Calculations on Ge2S3 (P21/c) with r2SCAN yield a magnetic moment of 0.00 μB per atom.

Calculations on trigonal Mg11V10O21 (P-3m1) with r2SCAN yield a magnetic moment of 0.00 μB per atom.

Calculations on CaBi7Cu7TcO8Se8 (Pm) with r2SCAN yield a magnetic moment of 0.00 μB per atom.

With r²SCAN+rVV10, we obtain for hexagonal La3ZnGaSeS6 (P63) a magnetic moment of 0.00 μB per atom.

With PBEsol, we obtain for tetragonal RhPt2Hg2Ga2 (I4/mmm) a magnetic moment of 0.00 μB per atom.

Calculations on monoclinic Nd4SmTbTa2N8 (C2/m) with r2SCAN (remark: 4f moments left out) yield a magnetic moment of 0.00 μB per atom.

Calculations on tetragonal FeAsO4 (I-4) with r²SCAN+U yield a magnetic moment of 0.00 μB per atom.

Calculations on orthorhombic Y2AsN (Pnma) with r2SCAN yield a magnetic moment of 0.00 μB per atom.